DFT results

## zirconium molybdenum nitride ZrMo₂N₃ in R32
r²SCAN results
N(E) within ~0.4 eV of EF: 0.468 states/eV per atom